First-principles data

[rev-vdW-DF2] bare Si(001)-2×1, band of the Si-H stretch of SiH bonded to two Cl and Ge (one mode per cell) at the reacting site after the step SiH2Cl2(g) → SiHCl2* + H* (at the two atoms of one dimer (bare Ge and bare Ge)), 2.4 nm² surface cell (remark: not checked against measurements; the product may have lower forms): out-of-plane IR intensity per cell = 0.1 km/mol
[rev-vdW-DF2] a-SiO₂ with 4.1 surface OH sites per nm², band of the C-C stretch of CH bonded to two C and Ru (the higher in wavenumber of 2 such; 2 modes per cell) at the reacting site before the step O-H* + O-Ru(C5H5)* → (O)2Ru* + CpH (earlier: RuCp2 binds at O-H and loses Cp as CpH), 1.5 nm² surface cell (remark: not checked against measurements; one small patch, and a learned potential made the glass): out-of-plane IR intensity per cell = 0.3 km/mol
[DFT-PBEsol] clean (110) surface of tungsten, band of the symmetric W-O stretch of O bonded to Mo and two W (mixed with the Mo-O stretch of O bonded to Mo and two W; one mode per cell) at the reacting site before the step MoO2Cl* → MoO2* + Cl* (earlier: MoO2Cl2 dissociates at its bond to Cl), 1.1 nm² surface cell (remark: not checked against measurements; other bonds also changed, which the equation doesn't show): out-of-plane IR intensity per cell = 1.1 km/mol
[DFT-PBEsol] amorphous InGaZnO4 with 6.9 OH per nm², band of the Hf-O stretch of OH bonded to Hf and In (mixed with the In-O stretch of OH bonded to Hf and In; one mode per cell) at the reacting site after the step O-HfCl3* + H2O → O-HfCl2(OH)* + HCl (earlier: HfCl4 binds at O-H and loses Cl as HCl), 1.2 nm² cell (remark: not checked against measurements; one small patch, and a learned potential made the glass; other bonds also changed, which the equation doesn't show; the product may have lower forms; less sure, as it couples to atoms that were held): out-of-plane IR intensity per cell = 17 km/mol
[DFT-PBEsol] bare Mo(110), band of the antisymmetric stretch of H bonded to Mo and Si (mixed with the symmetric stretch of H bonded to Mo and Si; 2 modes per cell) at the reacting site before the step SiH3* → SiH2* + H* (earlier: SiH4 dissociates at its bond to H), 1.1 nm² cell (remark: not checked against measurements): out-of-plane IR intensity per cell = 1.3 km/mol
[DFT-PBEsol] a-Si₃N₄ surface (4.3 NH₂ nm⁻², 4.3 NH nm⁻²), band of the Si-N stretch of NH2 bonded to Si (2 modes per cell) at the reacting site after the step N-H* + Hf(NMe2)4 → N-Hf(NMe2)3* + HNMe2, 1.2 nm² surface cell (remark: not checked against measurements; one small patch, and a learned potential made the glass; the product may have lower forms): out-of-plane IR intensity per cell = 25 km/mol
[DFT-PBEsol] aminated monoclinic-phase HfO₂(001) surface with 3.8 nm⁻² bridging NH₂ plus 3.8 nm⁻² bridging OH, band of the rock of CH3 bonded to Si (the highest in wavenumber of 3 such; 3 modes per cell) at the reacting site after the step N-H* + SiMe3(NMe2) → N-SiMe3* + HNMe2, 1.1 nm² surface cell (remark: not checked against measurements; the product may have lower forms): out-of-plane IR intensity per cell = 130 km/mol
[r2SCAN+rVV10] H–Ge(100)(2×1) with one Ge–H bond per dimer atom, band of the antisymmetric Si-C stretch of CH3 bonded to Si (mixed with the rock of CH3 bonded to Si; 2 modes per cell) at the reacting site after the step Ge-H* + SiMe3(NMe2) → Ge-SiMe3* + HNMe2, 1.3 nm² surface cell (remark: not checked against measurements; the product may have lower forms): out-of-plane IR intensity per cell = 0.5 km/mol